{"formula": "rhombohedral indium(III) telluride (In2Te3)", "sg": "R-3m", "case": "2D form, 1 layer", "xc": "r2SCAN+rVV10", "near-Fermi-level density of states (DOS, window half-width ≈ 0.2 eV) [states/eV per atom]": 0.304}
{"formula": "orthorhombic CoPtSi2(010) surface", "sg": "Pmc21", "case": "11.8 Å film", "xc": "DFT (LDA)", "near-Fermi-level density of states (DOS, window half-width ≈ 0.2 eV) [states/eV per atom]": 0.312}
{"formula": "cubic platinum (Pt)", "sg": "Fm-3m", "case": "(001)-oriented surface, 9.9 Å film", "xc": "WC", "near-Fermi-level density of states (DOS, window half-width ≈ 0.2 eV) [states/eV per atom]": 1.873}
{"formula": "hexagonal IrCu(11-20) surface", "sg": "P-6m2", "case": "5.3 Å film", "xc": "WC", "near-Fermi-level density of states (DOS, window half-width ≈ 0.2 eV) [states/eV per atom]": 1.041}
{"formula": "Hf4N3", "sg": "I4/mmm", "case": "(100) surface, 11.2 Å film", "xc": "DFT-r2SCAN", "near-Fermi-level density of states (DOS, window half-width ≈ 0.2 eV) [states/eV per atom]": 0.420}
{"formula": "orthorhombic Ru5Ni(100) surface", "sg": "Pmn21", "case": "8.1 Å film", "xc": "DFT-PBE", "near-Fermi-level density of states (DOS, window half-width ≈ 0.2 eV) [states/eV per atom]": 1.544}
{"formula": "zirconium (Zr)", "case": "(111) surface slab, about 10 Å thick, with Ta for the outermost Zr", "xc": "DFT-PBEsol", "near-Fermi-level density of states (DOS, window half-width ≈ 0.2 eV) [states/eV per atom]": 1.761}
{"formula": "cubic molybdenum (Mo)", "sg": "Im-3m", "case": "(111)-oriented surface, 5.5 Å film", "xc": "LDA (VWN)", "near-Fermi-level density of states (DOS, window half-width ≈ 0.2 eV) [states/eV per atom]": 1.301}
{"formula": "NiAs-type BiNi", "sg": "P63/mmc", "case": "(10-10) surface, 14.2 Å film", "xc": "PW91", "near-Fermi-level density of states (DOS, window half-width ≈ 0.2 eV) [states/eV per atom]": 0.719}
{"formula": "Pd", "sg": "Fm-3m", "case": "(001) surface, 7.8 Å film", "xc": "DFT-PBEsol", "near-Fermi-level density of states (DOS, window half-width ≈ 0.2 eV) [states/eV per atom]": 2.133}
{"formula": "orthorhombic YAlGe", "sg": "Cmcm", "xc": "DFT-r2SCAN", "near-Fermi-level density of states (DOS, window half-width ≈ 0.2 eV) [states/eV per atom]": 0.253}
{"formula": "hexagonal CrMo3C2N2(11-20) surface", "sg": "P-6m2", "case": "7.1 Å film", "xc": "DFT-PBE", "remark": "doubtful", "near-Fermi-level density of states (DOS, window half-width ≈ 0.2 eV) [states/eV per atom]": 0.595}